Computed values

compound; case; method; remark; result
bond scission of adsorbed CO₂ that gives CO* and O* on molybdenum (111); -; harmonic transition-state theory on r²SCAN+rVV10//rev-vdW-DF2; the same calculation in rev-vdW-DF2 missed its lab check on barriers; "log10 of the forward rate constant in s⁻¹ (200 °C) 7.8; log10 of the forward rate constant in s⁻¹ (300 °C) 8.7; log10 of the forward rate constant in s⁻¹ (400 °C) 9.4; log10 of the backward rate constant in s⁻¹ (300 °C, per site at unit coverages) 2.9; log10 of the reaction probability per collision from the gas (300 °C) 0.0"
reaction Si2H6* → SiH3SiH2* + H* on Si-terminated CoSi2(111) precovered with 5.4 SiCl per nm²; lateral cell area: 1.12 nm²; harmonic transition-state theory on optB88-vdW//rev-vdW-DF2; the same calculation in rev-vdW-DF2 missed its lab check on clean surfaces' barriers; "log10 of the forward rate constant in s⁻¹ (200 °C) 3.9; log10 of the forward rate constant in s⁻¹ (300 °C) 5.2; log10 of the forward rate constant in s⁻¹ (400 °C) 6.2; log10 of the backward rate constant in s⁻¹ (300 °C, per site at unit coverages) 2.8; log10 of the reaction probability per collision from the gas (300 °C, if the layer doesn't block it) -4.7"
the reaction Ir(MeCp)(chd)* → Ir(cyclo[CH2CHCHCHCHCH])(MeCp)* + H* on Ir(111) precovered with 1.2 (MeCp) per nm²; 1.61 nm² cell, chd: 1,3-cyclohexadiene; harmonic transition-state theory on r²SCAN+rVV10//rev-vdW-DF2; "the same calculation in rev-vdW-DF2 missed its lab check on clean surfaces' barriers; may be too fast, as any rise to the separated fragments isn't counted"; "log10 of the forward rate constant in s⁻¹ (200 °C) 9.2; log10 of the forward rate constant in s⁻¹ (300 °C) 9.7; log10 of the forward rate constant in s⁻¹ (400 °C) 10.1"
reaction RhO(EtCp)* → RhO* + (EtCp)* on Rh(211); -; harmonic transition-state theory on rev-vdW-DF2; "this method missed its lab check on barriers; a bond is so stretched that an adsorbate may be little more than its pieces; the saddle has no imaginary mode on a rigid slab; the barrier may be far too high, as the path may not begin at the reactant's lowest pose"; "log10 of the forward rate constant in s⁻¹ (200 °C) 9.7; log10 of the forward rate constant in s⁻¹ (300 °C) 10.2; log10 of the forward rate constant in s⁻¹ (400 °C) 10.6"
step in which adsorbed Al(CH₃)₂Cl₂ and adsorbed Ti(CH₃)Cl₂ react to give adsorbed Ti(CH₃)₂Cl₂ and adsorbed Al(CH₃)Cl₂ on Al-terminated Al₃Ti(110); -; harmonic transition-state theory on optB88-vdW//rev-vdW-DF2; "the same calculation in rev-vdW-DF2 missed its lab check on barriers; close to its periodic image, so may depend on the cell's size; only an estimate, as no saddle converged"; "log10 of the forward rate constant in s⁻¹ (200 °C, per site at unit coverages) 3.4; log10 of the forward rate constant in s⁻¹ (300 °C, per site at unit coverages) 4.8; log10 of the forward rate constant in s⁻¹ (400 °C, per site at unit coverages) 5.7; log10 of the backward rate constant in s⁻¹ (300 °C, per site at unit coverages) 1.7"
bond scission step SiHN(C(CH₃)(NCH(CH₃)₂))(CH(CH₃)₂)(a) → SiN(C(CH₃)(NCH(CH₃)₂))(CH(CH₃)₂)(a) + H(a) on the Co(0001) facet; -; harmonic transition-state theory on rev-vdW-DF2; this method missed its lab check on barriers; "log10 of the forward rate constant in s⁻¹ (200 °C) 8.1; log10 of the forward rate constant in s⁻¹ (300 °C) 8.8; log10 of the forward rate constant in s⁻¹ (400 °C) 9.3; log10 of the backward rate constant in s⁻¹ (300 °C, per site at unit coverages) 5.7"
reaction Cu(hfac)(vtms)* → Cu(hfac)* + vtms* on Al-terminated θ-CuAl2(001); hfac: hexafluoroacetylacetonate, vtms: vinyltrimethylsilane, SiC5H12; harmonic transition-state theory on r²SCAN+rVV10//rev-vdW-DF2; "the same calculation in rev-vdW-DF2 missed its lab check on barriers; it probably has a faster way to split; only an estimate, as no saddle converged"; "log10 of the forward rate constant in s⁻¹ (200 °C) 2.7; log10 of the forward rate constant in s⁻¹ (300 °C) 4.7; log10 of the forward rate constant in s⁻¹ (400 °C) 6.1; log10 of the backward rate constant in s⁻¹ (300 °C, per site at unit coverages) -5.8; log10 of the reaction probability per collision from the gas (300 °C) 0.0"
the reaction CH2CHCHCCHCH* → CHCHCCHCH* + CH2* on Cu(111); -; harmonic transition-state theory on rev-vdW-DF2; "this method missed its lab check on barriers; the saddle has no imaginary mode on a rigid slab"; "log10 of the forward rate constant in s⁻¹ (200 °C) -2.4; log10 of the forward rate constant in s⁻¹ (300 °C) 0.4; log10 of the forward rate constant in s⁻¹ (400 °C) 2.3; log10 of the backward rate constant in s⁻¹ (300 °C, per site at unit coverages) 10.9"
the reaction cyclo[CCCHCHCH]* → CHCHCHCC* on Si-terminated NbSi2(10-12); -; harmonic transition-state theory on optB88-vdW//rev-vdW-DF2; "the same calculation in rev-vdW-DF2 missed its lab check on barriers; the surface itself rearranges"; "log10 of the forward rate constant in s⁻¹ (200 °C) -3.9; log10 of the forward rate constant in s⁻¹ (300 °C) -0.8; log10 of the forward rate constant in s⁻¹ (400 °C) 1.4"
Al(Me-amd)(C₂H₅)₂(a) → Al(C₂H₅)₂(a) + Me-amd(a) over NiAl(110) with Al/Ni termination; Me-amd: N,N'-dimethylacetamidinate; harmonic transition-state theory on optB88-vdW//rev-vdW-DF2; the same calculation in rev-vdW-DF2 missed its lab check on barriers; "log10 of the forward rate constant in s⁻¹ (200 °C) 9.1; log10 of the forward rate constant in s⁻¹ (300 °C) 9.8; log10 of the forward rate constant in s⁻¹ (400 °C) 10.3; log10 of the backward rate constant in s⁻¹ (300 °C, per site at unit coverages) 8.5; log10 of the reaction probability per collision from the gas (300 °C) 0.0"
CH₃CH(CH)NCHCH(ads) → CH₃C(CH)NCHCH(ads) + H(ads) on NiSi(010) (Ni/Si termination, b < a < c); -; harmonic transition-state theory on rev-vdW-DF2; this method missed its lab check on barriers; "log10 of the forward rate constant in s⁻¹ (200 °C) 5.3; log10 of the forward rate constant in s⁻¹ (300 °C) 6.6; log10 of the forward rate constant in s⁻¹ (400 °C) 7.6; log10 of the backward rate constant in s⁻¹ (300 °C, per site at unit coverages) 3.6"
reaction SiClCH3* → SiCH3* + Cl* on Si-terminated ZrSi2(021) (axes c < a < b); -; harmonic transition-state theory on r²SCAN+rVV10//rev-vdW-DF2; the same calculation in rev-vdW-DF2 missed its lab check on barriers; "log10 of the forward rate constant in s⁻¹ (200 °C) 8.2; log10 of the forward rate constant in s⁻¹ (300 °C) 9.0; log10 of the forward rate constant in s⁻¹ (400 °C) 9.6; log10 of the backward rate constant in s⁻¹ (300 °C, per site at unit coverages) 2.1"
reaction Al(C2H5)2(Cp)* → Al(C2H5)(Cp)* + C2H5* on Al-terminated RuAl(100); -; harmonic transition-state theory on RPBE//rev-vdW-DF2; -; "log10 of the forward rate constant in s⁻¹ (200 °C) 3.8; log10 of the forward rate constant in s⁻¹ (300 °C) 5.4; log10 of the forward rate constant in s⁻¹ (400 °C) 6.5; log10 of the backward rate constant in s⁻¹ (300 °C, per site at unit coverages) 4.5; log10 of the reaction probability per collision from the gas (300 °C) -12.7"
surface dissociation step IrF₄* + * → IrF₃* + F* on Al/Ir-terminated IrAl(110); -; harmonic transition-state theory on r²SCAN+rVV10//rev-vdW-DF2; "the same calculation in rev-vdW-DF2 missed its lab check on barriers; the saddle has no imaginary mode on a rigid slab; further bonds break past the saddle"; "log10 of the forward rate constant in s⁻¹ (200 °C) 6.7; log10 of the forward rate constant in s⁻¹ (300 °C) 8.0; log10 of the forward rate constant in s⁻¹ (400 °C) 9.0; log10 of the backward rate constant in s⁻¹ (300 °C, per site at unit coverages) 5.6"
the reaction SiCl2I* → SiClI* + Cl* on Si-terminated tetragonal MoSi2(112); -; harmonic transition-state theory on RPBE//rev-vdW-DF2; the saddle has no imaginary mode on a rigid slab; "log10 of the forward rate constant in s⁻¹ (200 °C) 7.9; log10 of the forward rate constant in s⁻¹ (300 °C) 8.7; log10 of the forward rate constant in s⁻¹ (400 °C) 9.3; log10 of the backward rate constant in s⁻¹ (300 °C, per site at unit coverages) 6.7"
the reaction SiBr3I* → SiBr2I* + Br* on Si-terminated C49-TiSi2(021) (axes a < c < b); -; harmonic transition-state theory on r²SCAN+rVV10//rev-vdW-DF2; the same calculation in rev-vdW-DF2 missed its lab check on barriers; "log10 of the forward rate constant in s⁻¹ (200 °C) 9.3; log10 of the forward rate constant in s⁻¹ (300 °C) 9.9; log10 of the forward rate constant in s⁻¹ (400 °C) 10.3; log10 of the reaction probability per collision from the gas (300 °C) -3.1"